DFT results

- W2C (tungsten hemicarbide) (space group #162), dissolved Fe, chemical potentials bounded by the elemental phases or spontaneous vacancy formation, competing compounds not considered: optB86b-vdW on r²SCAN geometries (remark: not checked against measurements) W-rich equilibrium activation enthalpy of interstitial diffusion, with its most stable site as the zero of energy 4.09 eV, C-rich equilibrium activation enthalpy of interstitial diffusion, with its most stable site as the zero of energy 4.17 eV
- Ti (space group P63/mmc), dissolved Ir: DFT (r2SCAN) (remark: this method missed its lab check) equilibrium interstitial diffusion activation energy Q, measured from its lowest-energy site 1.80 eV
- Ni2Si (dinickel silicide) (space group #62), dissolved V, chemical potentials bounded by the elemental phases or spontaneous vacancy formation, competing compounds not considered: PBEsol on r²SCAN geometries (remark: not checked against measurements) Ni-rich equilibrium activation enthalpy of interstitial diffusion, with its most stable site as the zero of energy 4.91 eV, Si-rich equilibrium activation enthalpy of interstitial diffusion, with its most stable site as the zero of energy 4.90 eV
- IrO2 (iridium(IV) oxide) (space group #136), dissolved Mo, chemical potentials bounded by the elemental phases or spontaneous vacancy formation, competing compounds not considered: optB86b-vdW on r²SCAN geometries (remark: not checked against measurements) Ir-rich equilibrium activation enthalpy of interstitial diffusion, with its most stable site as the zero of energy 6.03 eV, O-rich equilibrium activation enthalpy of interstitial diffusion, with its most stable site as the zero of energy 8.86 eV
- WN (tungsten mononitride) (space group #221), dissolved Ge, chemical potentials bounded by the elemental phases or spontaneous vacancy formation, competing compounds not considered: PBEsol on r²SCAN geometries (remark: not checked against measurements) W-rich equilibrium activation enthalpy of interstitial diffusion, with its most stable site as the zero of energy 4.89 eV, N-rich equilibrium activation enthalpy of interstitial diffusion, with its most stable site as the zero of energy 4.89 eV
- Ti2N (space group P42/mnm), dissolved Re, rich limits set by the pure elements or spontaneous vacancies, ignoring other compounds: DFT (r2SCAN) (remark: not checked against measurements; a lower, disordered structure isn't counted; this route is in doubt) Ti-rich equilibrium activation enthalpy of interstitial diffusion, with its most stable site as the zero of energy 4.44 eV, N-rich equilibrium activation enthalpy of interstitial diffusion, with its most stable site as the zero of energy 6.64 eV
- RhSi (rhodium monosilicide) (space group #62), dissolved Ni, chemical potentials bounded by the elemental phases or spontaneous vacancy formation, competing compounds not considered: RPBE on r²SCAN geometries (remark: not checked against measurements) Rh-rich equilibrium activation enthalpy of interstitial diffusion, with its most stable site as the zero of energy 2.04 eV, Si-rich equilibrium activation enthalpy of interstitial diffusion, with its most stable site as the zero of energy 3.62 eV
- TaN (tantalum(III) nitride) (space group #189), dissolved Ga, chemical potentials bounded by the elemental phases or spontaneous vacancy formation, competing compounds not considered: PBEsol on r²SCAN geometries (remark: not checked against measurements; may not be converged with the cell's size; this route is in doubt) Ta-rich equilibrium activation enthalpy of interstitial diffusion, with its most stable site as the zero of energy 7.56 eV, N-rich equilibrium activation enthalpy of interstitial diffusion, with its most stable site as the zero of energy 10.25 eV
- TaC (tantalum(IV) carbide) (space group #225), dissolved Mg, chemical potentials bounded by the elemental phases or spontaneous vacancy formation, competing compounds not considered: PBEsol on r²SCAN geometries (remark: not checked against measurements) Ta-rich equilibrium activation enthalpy of interstitial diffusion, with its most stable site as the zero of energy 10.98 eV, C-rich equilibrium activation enthalpy of interstitial diffusion, with its most stable site as the zero of energy 11.40 eV
- IrSi (iridium monosilicide) (space group #62), dissolved V, chemical potentials bounded by the elemental phases or spontaneous vacancy formation, competing compounds not considered: optB86b-vdW on r²SCAN geometries (remark: not checked against measurements) Ir-rich equilibrium activation enthalpy of interstitial diffusion, with its most stable site as the zero of energy 3.16 eV, Si-rich equilibrium activation enthalpy of interstitial diffusion, with its most stable site as the zero of energy 3.74 eV
- Ta2C (space group P-3m1), dissolved Cd, rich limits set by the pure elements or spontaneous vacancies, ignoring other compounds: DFT (r2SCAN) (remark: not checked against measurements) Ta-rich equilibrium activation enthalpy of interstitial diffusion, with its most stable site as the zero of energy 8.62 eV, C-rich equilibrium activation enthalpy of interstitial diffusion, with its most stable site as the zero of energy 9.72 eV
- ZrSi2 (zirconium disilicide) (space group #63), dissolved Au, chemical potentials bounded by the elemental phases or spontaneous vacancy formation, competing compounds not considered: optB86b-vdW on r²SCAN geometries (remark: not checked against measurements) Zr-rich equilibrium activation enthalpy of interstitial diffusion, with its most stable site as the zero of energy 4.69 eV, Si-rich equilibrium activation enthalpy of interstitial diffusion, with its most stable site as the zero of energy 3.69 eV
- Ta4N5 (space group #87), dissolved Zr, chemical potentials bounded by the elemental phases or spontaneous vacancy formation, competing compounds not considered: DFT (r2SCAN) (remark: not checked against measurements) Ta-rich equilibrium activation enthalpy of interstitial diffusion, with its most stable site as the zero of energy 5.98 eV, N-rich equilibrium activation enthalpy of interstitial diffusion, with its most stable site as the zero of energy 7.94 eV
- TiSi (titanium monosilicide) (space group #62), dissolved Ni, chemical potentials bounded by the elemental phases or spontaneous vacancy formation, competing compounds not considered: DFT (r2SCAN) (remark: not checked against measurements) Ti-rich equilibrium activation enthalpy of interstitial diffusion, with its most stable site as the zero of energy 4.22 eV, Si-rich equilibrium activation enthalpy of interstitial diffusion, with its most stable site as the zero of energy 2.61 eV
- Mo3Si (space group Pm-3n), dissolved Re, rich limits set by the pure elements or spontaneous vacancies, ignoring other compounds: RPBE on r²SCAN geometries (remark: not checked against measurements) Mo-rich equilibrium activation enthalpy of interstitial diffusion, with its most stable site as the zero of energy 7.83 eV, Si-rich equilibrium activation enthalpy of interstitial diffusion, with its most stable site as the zero of energy 8.24 eV